Simulation summary

Si–C bond cleavage by aqueous OH⁻ in the low-k organosilicate cluster model Si(OSiH3)3-CH3, microsolvated by 3 extra waters, 1 mol/L etchant, associative route
functional: DLPNO-CCSD(T)/CBS//B3LYP-D4 plus ωB97M-V/SMD solvation
remark: this method missed its lab check; B3LYP-D4 and ωB97M-V disagree, so the saddle may be misplaced
Gibbs energy barrier at 25 °C (largest rise from the reactants or any minimum reached first): 139.7 kJ/mol
log10 of the Eyring rate per bond in s⁻¹ (25 °C, 1 mol/L of etchant): -11.7

RuO2 in P42/mnm
functional: rev-vdW-DF2
remark: open d shells are described poorly without a U
highest phonon frequency, without LO-TO splitting: 697 cm-1
zero-point energy: 0.075 eV/atom
vibrational entropy at 298 K per mole of formula units: 45.7 J/(mol K)

amorphous InGaZnO_x (In/Ga/Zn molar ratio 10/1/1), O atom (neighbours In at 2.08 Å (which has 6 O), In at 2.18 Å (6 O), In at 2.26 Å (6 O), In at 2.63 Å (5 O); 2.6 Å from the defect) at an O vacancy (charge 0; the missing O was bonded to 2 In and 1 Zn; nearest metals In at 1.7 Å, In at 1.9 Å, Zn at 2.1 Å, In at 3.4 Å and In at 3.5 Å)
functional: r²SCAN
remark: not checked against measurements; a learned potential made the glass; it may ionize in a larger cell; with the core hole its sign may differ
initial-state O 1s binding-energy shift (relative to its element's mean in the defect-free film): -0.08 eV
initial-state O 1s binding-energy shift (relative to the same atom without the defect): 0.35 eV

S-substitutional Cl in freestanding ML 2H-MoS2
functional: HSE06
remark: a lower bound, as the guest's own compounds aren't counted; not checked against measurements
formation energy when neutral (Mo-rich, with Cl from Cl2 gas): -0.15 eV
formation energy when neutral (S-rich, with Cl from Cl2 gas): 1.31 eV

Si in place of one Ti atom 0.6 Å below the Si/Ti-terminated C54-TiSi2(131) surface, lattice constants ordered a < b < c
functional: RPBE on rescaled rev-vdW-DF2 geometries
remark: the same calculation in rev-vdW-DF2 missed its lab check on pure metals; metastable, as a structure with a displaced host atom lies lower
substitution energy (Si taken from solid Si, Ti returned to solid Ti): 2.64 eV
segregation energy (from the like site 4.6 Å deep, negative if this site is favored): -1.07 eV

Nb-doped 2H-MoTe2 (P63/mmc, 12.5% of Mo sites substituted, 1.6×10²¹ cm⁻³), neutral dopants periodically arranged in the layered bulk, cell fixed to the undoped r2SCAN+rVV10 one, spin-orbit interaction omitted
functional: HSE06 on r2SCAN+rVV10 geometries
remark: not checked against measurements
shift of the valence band edge on doping (aligned at the host's cores): 0.171 eV
spectral weight kept by the valence band edge: 94 %
share of the valence band edge on Nb: 8.1 %
spin splitting of the valence band edge (minority minus majority): 0.055 eV
shift of the conduction band edge on doping (aligned at the host's cores): 0.081 eV
spectral weight kept by the conduction band edge: 95 %

pristine (100) surface of TiN, reaction ZnEt2 → C4H9Zn* + H* (by C-H scission, with the H going to the surface's N; ZnEt2 = diethylzinc), simulation cell cross-section 1.16 nm²
functional: r2SCAN+rVV10
H-N distance at the transition state (a bond that the reaction forms): 1.16 Å
C-H distance at the transition state (a bond that the reaction breaks): 1.60 Å
lower bound on the transition state's imaginary frequency: 394 cm-1

an O vacancy in amorphous In-Ga oxide (In:Ga = 1:2), 180-atom sample no. 8
functional: HSE06 + transition-state theory with r2SCAN prefactors
remark: a learned potential made the glass; not checked against measurements; corrected for the glass's own relaxation; a lower path may be missing
log10 of the defect's diffusivity in cm²/s (charge +2, at 100 °C): -28.1
log10 of the defect's diffusivity in cm²/s (charge +2, at 200 °C): -22.2
log10 of the defect's diffusivity in cm²/s (charge +2, at 300 °C): -18.3
log10 of the defect's diffusivity in cm²/s (charge +2, at 400 °C): -15.5

atomic oxygen adsorbed as a layer on Cu(111), cell cross-section 0.9 nm^2
functional: optB88-vdW//rev-vdW-DF2
remark: the surface itself rearranges; at best metastable in rev-vdW-DF2; lies above a mixture of thinner and denser layers in rev-vdW-DF2; may be far too high, as forms that rebuild the surface were set aside
mean formation energy per adsorbate (11.1 per nm², against O2(g)): -1.20 eV

tricarbonyl(2,3-dimethylbutadiene)ruthenium adsorbed on Co(0001), with a full layer of H in fcc hollows, non-dissociative adsorption, θ = 1.19 nm⁻²
functional: rev-vdW-DF2
remark: not checked against measurements
adsorption energy (negative if bound): -0.56 eV

electron-attachment-induced cleavage of vapor-phase WOF4 into neutral WOF3 and the atomic fluorine anion
functional: CCSD(T)//ωB97X-D3(BJ)
remark: not checked against measurements
thermochemical threshold energy at 0 K: 2.20 eV

IrAl in Pm-3m, off-center H_Al
functional: PBEsol + defect scattering theory
remark: not checked against measurements; may not be converged with the cell's size; spin-orbit coupling would change it
residual resistivity in the dilute limit: 4.26 μΩ cm per at.%

amorphous InGaZnO_x (In/Ga/Zn molar ratio 2/1/2), O atom (of a hydroxyl; neighbours Zn at 1.96 Å (which has 4 O), Zn at 2.28 Å (5 O), In at 2.53 Å (6 O); H at 0.968 Å; 0.97 Å from the defect) at interstitial H (charge -1; as a hydroxyl; nearest metals Zn at 2.5 Å, In at 2.6 Å, Ga at 2.6 Å, Zn at 2.6 Å and Zn at 2.7 Å)
functional: HSE06 on r2SCAN geometries
remark: such values missed their lab check; a learned potential made the glass; it may ionize in a larger cell; metals trap two of the electrons, and in HSE06 such forms are almost never as stable as charge +1
quadrupole coupling C_Q of ¹⁷O: -6.66 MHz
field-gradient asymmetry η: 0.71

amorphous WO3 with 4.1 OH per nm² (a model of tungsten's native oxide), reaction [C4H12NSi]H* + MoCl5 → [C4H12NSi]MoCl4* + HCl at a full inhibitor layer of bis(dimethylamino)dimethylsilane (bound by SiMe2(NMe2)2 + 2 H* → SiC4H13N* + C2H7N; 2.0 per nm²), less one molecule per cell,, 1.46 nm² cell, gas at 10 Pa
functional: transition-state theory on r2SCAN+rVV10
remark: not checked against measurements; from a constrained structure, not a true saddle; one patch of a glass that a learned potential made; with estimated vibrations
log10 of the prefactor of the reaction from the adsorbed state in s⁻¹ (400 °C): 13.2
log10 of the rate constant of the reaction from the adsorbed state in s⁻¹ (400 °C): -13.2

Si in Fd-3m, interstitial nickel atom at a pure-edge Lomer dislocation, Burgers vector 1/2⟨110⟩, line along ⟨110⟩, glide plane (001), core structure: 5/7 ring, one defect per 15.4 Å of line
functional: HSE06 on r2SCAN geometries
remark: not checked against measurements; the crystal between the cell's cores is strongly sheared
most stable charge state (at the core, Fermi level at mid-gap): 0.00 e
most stable charge state (in the bulk, Fermi level at mid-gap): 0.00 e

F atom adsorbed on a clean rutile TiO2(110) slab, areal density of adsorbates: 0.87 nm⁻²
functional: HSE06-D3//r2SCAN+rVV10
remark: not checked against measurements; the program warned about an electronic state; a self-trapped state could be lower; the gap nearly closes, so it's sensitive to the cell and method; depends on the slab's thickness
adsorption energy (negative if bound): -1.59 eV
adsorption energy (against half a free F2 molecule): -0.82 eV